First-principles data

Q: What does PET-OMat-S (machine-learned potential) give for CuCr2O4 (copper chromite) [No. 227] (biaxially strained by +1.5% in the (111) plane)?
A: The energy relative to the unstrained cell is 4.272 meV/atom and the mean in-plane stress, positive in tension is 4.041 GPa.

Task: estimate the PW91 result for ordered In0.5Al1.5O3 [No. 8] (biaxially strained by -0.5% in the (001) plane) (remark: doubtful: it includes the strain energy of another functional's geometry).
Answer: energy relative to the unstrained cell 0.499 meV/atom

Q: What does PET-MAD-S 1.6 (machine-learned potential) give for ordered Sc0.6Ga0.4N [No. 139] (biaxially strained by +1% in the (100) plane)?
A: The energy relative to the unstrained cell is 3.146 meV/atom and the mean in-plane stress, positive in tension is 4.728 GPa.

Task: estimate the PET-OMat-S (machine-learned potential) result for Ti5C2N3 [C2/m] (+0.5% biaxial strain in the (001) plane).
Answer: energy relative to the unstrained cell 0.833 meV/atom and mean in-plane stress, positive in tension 2.695 GPa